DFT results

Formula, Symmetry, Functional, Remark, net magnetic moment μ [μ_B/atom]
zirconium aluminum nitride Zr6AlN, No. 148, r2SCAN meta-GGA, -, 0.00
yttrium carbide Y4C5, No. 55, r2SCAN+rVV10, -, 0.00
Ag4Cu4Al8OTe15, P1, HSEsol, -, 0.00
Mg3RhSn intermetallic, No. 63, r2SCAN meta-GGA, -, 0.00
strontium nickel boride SrNi3B, No. 191, r2SCAN meta-GGA, -, 0.00
Mg2ZrIn3 intermetallic, No. 65, r2SCAN meta-GGA, -, 0.00
Ag3Cu3P2S8, P1, HSE06 hybrid DFT, -, 0.00
Mo3Sb7, Im-3m, r2SCAN meta-GGA, -, 0.00
CoIr4 intermetallic, No. 87, r2SCAN meta-GGA, the magnetic order is undecided, 0.00
Bi2SeTe2, No. 166, HSE06+D3, -, 0.00
BrI2V, No. 12, r2SCAN+rVV10, the magnetic order is undecided, 0.50
ordered Cu2Cd0.6Zn0.4SnS4, No. 5, r2SCAN meta-GGA, -, 0.00
cadmium beryllium selenide Cd3BeSe4, No. 215, r2SCAN meta-GGA, -, 0.00
InTeSe, C2/m, r2SCAN+rVV10, -, 0.00
FeRh5Al6 intermetallic, No. 71, r2SCAN meta-GGA, -, 0.00
cerium thorium nitride CeThN2, No. 166, r2SCAN+rVV10, -, 0.00
zirconium palladium arsenide Zr16PdAs15, No. 229, r2SCAN meta-GGA, -, 0.00
As2BaCa2O8, No. 148, r2SCAN meta-GGA, -, 0.00
yttrium platinum silicide YPt5Si, No. 123, r2SCAN meta-GGA, -, 0.00
copper beryllium tin telluride Cu2BeSnTe4, No. 82, HSE06+D3, -, 0.00
nickel rhodium boride NiRh3B3, No. 62, r2SCAN meta-GGA, -, 0.00
BaLaTe4, C2/m, r2SCAN meta-GGA, -, 0.00
BaZn(BO3)F, P-6, r2SCAN+rVV10, -, 0.00
Zr3Co intermetallic, No. 63, r2SCAN meta-GGA, -, 0.00